Crystal, Space group, System, Method, Remark, Result
amorphous indium-gallium oxide (3:1 In:Ga), -, "In atom (bonded to 6 O at 2.13 to 2.26 Å), defect-free, melt-quenched sample 2", LAK on r²SCAN geometries, "such values missed their lab check, which had only other elements; a learned potential made the glass", quadrupole coupling constant C_Q of ¹¹⁵In -174 MHz
fragmentation of an isolated TaCl4(OCH2CF3) molecule into TaCl4⁻ and OCH2CF3 upon electron attachment, -, -, r²SCAN-D4//ωB97X-D3(BJ), not checked against measurements; a ground state's spin is unsure, thermochemical reaction threshold ΔE(0 K) 2.29 eV
Re(0001) with a terrace O density of 3.8 per nm², -, "etch step *ReO + *O → ReO2(g) (the Re is an adatom, and takes O from the terrace), 1.05 nm² surface cell", r²SCAN+rVV10, not checked against measurements, "ΔE to the adsorbed final state, prior to desorption 0.24 eV; reaction energy to the adsorbed product in its lowest form found -0.21 eV"
monoclinic (P21/c) Hf0.5Zr0.5O2 with Gd on 6.25% of the cation sites and compensating vacancies on 1.56% of the O sites, -, "clamped to the polar phase's (111) plane at +3% biaxial strain, in its own lowest orientation, one quasi-random Hf15Zr15Gd2O63 cell", r²SCAN+rVV10, not checked against measurements, "average clamped static dielectric constant 19.6; static permittivity normal to the film at fixed strain, with its long axis at about 55° to the film's normal, its twofold axis at about 55° to the film's normal and the normal within its obtuse angle 19.6; average high-frequency dielectric constant ε_∞ 4.77; minimum principal value of the static relative permittivity tensor at fixed strain 16.4; intermediate principal value of the clamped static dielectric tensor 20.5; maximum principal value of the clamped static dielectric tensor (constant strain) 21.8"
gaseous LuF3⁺, -, "doublet, cation of: lutetium trifluoride", ωB97X-D3(BJ), -, shortest centre–ligand Lu–F bond distance 1.882 Å; longest center-to-ligand Lu–F distance 2.052 Å; smallest ∠(F–Lu–F) 58 °; max. bond angle F-Lu-F 114 °
clean copper (111) surface, -, "reaction Ru(EtCp)2 → C14H17Ru* + H* (by C-H scission; Ru(EtCp)2 = bis(ethylcyclopentadienyl)ruthenium) at a full inhibitor layer of benzotriazole (bound by benzotriazole → C6H4N3* + ½ H2; 4.7 per nm²), less one molecule per cell,, 1.48 nm² supercell, gas pressure 10 Pa", transition-state theory on rev-vdW-DF2//r²SCAN+rVV10, "not checked against measurements; assumes that the H is carried off; the inhibitors move aside, over an unknown barrier; with estimated vibrations", "log10 of the site-normalised net rate (s⁻¹) at 150 °C, parallel reactions not considered -25.3; log10 of the site-normalised net rate (s⁻¹) at 250 °C, parallel reactions not considered -20.6; log10 of the site-normalised net rate (s⁻¹) at 350 °C, parallel reactions not considered -17.3"
single Ru adatom on the Co(0001) surface whose outermost layer is one-quarter W, -, -, RPBE, functionals disagree on its spin; the added element's arrangement is assumed, nearest-neighbor Co distance at the saddle point of the minimum-barrier hop 2.31 Å; elevation above the unadsorbed surface's outermost atom at the activated state of the easiest hop 1.81 Å; Bader charge at the saddle point for the most favorable hop -0.13 e; adatom spin moment magnitude (Hirshfeld) at the lowest-barrier hopping saddle point 1.88 μB
melt-quenched amorphous InGaZnO4 (quench rate 3 K/ps), -, "Zn atom (bonded to 4 O; 2.17 Å from the defect) at an O vacancy (charge +2; the missing O was bonded to 1 In, 1 Ga and 1 Zn; nearest metals Zn at 2.2 Å, Ga at 2.5 Å, In at 2.7 Å, Ga at 3.2 Å and In at 3.4 Å)", DFT (r2SCAN), "not checked against measurements; a learned potential made the glass; without the cell's charged background, about 0.2 eV higher per unit of positive charge; with the core hole its sign may differ", initial-state chemical shift of the Zn 1s binding energy from its mean in the defect-free film 1.06 eV; initial-state ΔBE(Zn 1s) vs. the same atom without the defect 1.07 eV
H interstitial in 1:1:2 (In:Ga:Zn) amorphous In-Ga-Zn oxide, -, "structure 4, 162 atoms per cell, E_F = E_C, μ = ½E(H2)", HISS, a learned potential made the glass; not checked against measurements; includes a lasting rearrangement of the glass, "E_form at the most stable site (OH beside 2 trapped e⁻, q = -1) -0.69 eV"
single Nb atom on freestanding 1H-MoS2 monolayer with an S divacancy formed by removing the top and bottom S atoms of one column, -, -, RPBE on r²SCAN+rVV10 geometries, the same calculation in r2SCAN+rVV10 missed its lab check, "maximum binding energy over all sites, relative to the free atom (positive = bound) 4.81 eV; penetration transition-state energy vs. free atom -1.13 eV; lowest-energy-site energy with respect to an adatom on the pristine monolayer -2.65 eV; energy of the penetration transition state referenced to the adatom on the pristine sheet 1.02 eV"
YAG (Y3Al5O12), -, C atom occupying an O lattice site (CO), DD-RSH-CAM, this charge state isn't settled, "minimum C–Al interatomic distance in charge state -1 1.89 Å; C off-site displacement, q = -1 0.10 Å; minimum C–Al interatomic distance in charge state -2 1.84 Å; C off-site displacement, q = -2 0.10 Å"
Si(110):H with one H bonded to each outermost Si, -, "reaction Si-H* + MoO2Cl2 → Si-MoO2Cl* + HCl (ligand exchange on a hydrogen-ended surface), 1.25 nm² surface cell", transition-state theory on RPBE//r²SCAN+rVV10, not checked against measurements, "common logarithm of the barrier-crossing frequency per free site, in s⁻¹, from the gas at 1 Torr and 100 °C -33.1; common logarithm of the barrier-crossing frequency per free site, in s⁻¹, from the gas at 1 Torr and 200 °C -25.9; common logarithm of the barrier-crossing frequency per free site, in s⁻¹, from the gas at 1 Torr and 300 °C -21.2; common logarithm of the barrier-crossing frequency per free site, in s⁻¹, from the gas at 1 Torr and 400 °C -17.8"
TaN (tantalum nitride), P-6m2, "WC prototype, fully relaxed shear in the (0001)[1-100] slip system", DFT (PBEsol), not checked against measurements, engineering shear strain γ at the ideal shear strength 15.4 %
vacuum-separated ZrO2 (210) slab containing 3 cation planes and constructed from the antipolar orthorhombic structure (space group Pbca), -, "Miller indices referred to a 10.1 × 5.3 × 5.1 Å cell, clean surface", one-shot HSE06 on r²SCAN+rVV10 orbitals and geometries, this method missed its lab check; it may have no barrier to the lower form; only metastable; the k-mesh can miss a band edge, bulk-based ionization potential (IP) of the surface with higher E_vac 7.02 eV; ionisation potential from the bulk valence band maximum at the lower-vacuum-level face 6.76 eV
"CH3NH(ads) → CH2NH(ads) + H(ads) on NiSi(010) (Ni/Si termination, b < a < c)", -, -, r²SCAN+rVV10//rev-vdW-DF2, not checked against measurements, reaction energy for separately adsorbed reactants and products -0.55 eV
polar orthorhombic HfO2 (space group 29) with cation-site Ca at 3.12% and compensating O vacancies on 1.56% of the O sublattice, -, "(001) thin film under +1% epitaxial strain, equal biaxial, one Hf31CaO63 SQS supercell, single-domain, Cartesian 1 along the longest lattice vector of the polar cell, 3 along +P with fluorite as the zero of polarization", DFT (r2SCAN), not checked against measurements, elastic stiffness coefficient c11 (Voigt notation) 312 GPa; elastic stiffness coefficient c22 (Voigt notation) 386 GPa; elastic stiffness coefficient c33 (Voigt notation) 380 GPa; elastic stiffness coefficient c23 (Voigt notation) 119 GPa; elastic stiffness coefficient c13 (Voigt notation) 90 GPa; elastic stiffness coefficient c12 (Voigt notation) 110 GPa